Calculated properties

compound & space group & system & theory & remark & result \\
\hline
Al2AsSb & R3m & - & MACE-MPA-0 (machine-learned potential) & - & E$_f$ -0.29 eV/atom \\
Ca$_2$SnSb & Amm2 & - & PET-OMAD-S (machine-learned potential) & without LO-TO splitting & ω$_{max}$(Γ) 196 cm⁻¹ \\
TaMoC$_2$ & P$\bar{6}$m2 & - & GGA-PBE & - & calculated E$_{gap}$ 0.00 eV \\
AuNiIn & P6$_3$/mmc & - & GGA-PBEsol & - & DOS within ~0.2 eV of E$_F$ 0.450 states/eV per atom \\
CdHgSSe & R3m & -0.5% uniaxial strain along [0001] & r²SCAN & - & V/N 27.5 A^3/atom \\
ordered CdSe$_{0.5}$S$_{0.5}$ & P$\bar{4}$m2 & -1% [100] uniaxial strain & GGA-PBEsol & - & direction-averaged hole mass m$_h$ (harmonic mean) 0.192 m₀; E$_{strained}$ − E$_{unstrained}$ 0.473 meV atom⁻¹; longitudinal stress in uniaxial tension (+) or compression (−) -0.491 GPa \\
2H-carborundum & P6$_3$mc & input structure: wurtzite (B4) & PET-MAD-S 1.6 (machine-learned potential) & - & total-energy difference E − E_R3m 9.05 meV atom⁻¹ \\
PtNiCu2 & C2/m & - & EAM (force field) & without LO-TO splitting & ω$_{max}$(Γ) 285 cm⁻¹ \\
Na3CuO3 & P42/mnm & +1.5% biaxial strain in the (110) plane & GGA-PBEsol & - & cell parameter a 9.198 angstrom; c-axis lattice parameter 4.502 angstrom; calculated density 3.149 g/cm^3; ⟨d$_{NN}$⟩ 2.018 angstrom; d$_{min}$(Cu–first shell) 1.827 angstrom; distance from copper to the furthest atom in its first coordination sphere 1.883 angstrom \\
zincblende aluminium antimonide & - & (111) plane strained biaxially by +1.5% & MACE-MPA-0 (machine-learned potential) & - & E$_{strained}$ − E$_{unstrained}$ 4.388 meV atom⁻¹; ⟨σ$_∥$⟩ (tension positive) 1.528 GPa \\
GaAl$_2$ & I4/mmm & pressure: 7.5 GPa & GGA-PBE & without LO-TO splitting & ω$_{max}$(Γ) 325 cm⁻¹ \\
ordered KI$_{0.5}$Br$_{0.5}$ & P4/mmm & - & GW (G0W0@PBE) & - & calculated min. direct gap 6.323 eV \\
LiF$_2$H & R$\bar{3}$m & - & GGA-PBE & - & V/N 8.9 A^3/atom \\
AlNi$_2$Cu$_2$ & R$\bar{3}$m & - & PET-OMat-S (machine-learned potential) & - & E$_f$ -0.14 eV/atom \\
AuCuSn$_8$ & C222 & (001) plane strained biaxially by -1% & GGA-PBE & - & cell parameter a 6.580 angstrom; unit cell dimension b 11.59 angstrom; c-axis lattice parameter 6.582 angstrom; calculated density 8.008 g/cm^3; ⟨d$_{NN}$⟩ 2.811 angstrom; d$_{min}$(Au–first shell) 2.902 angstrom \\
SbTe$_3$ & R3m & pressure: 8 GPa & PBE+D3 & - & DOS within ~0.2 eV of E$_F$ 0.601 states/eV per atom; ⟨v$_F$⟩ 8.357 10⁵ m/s \\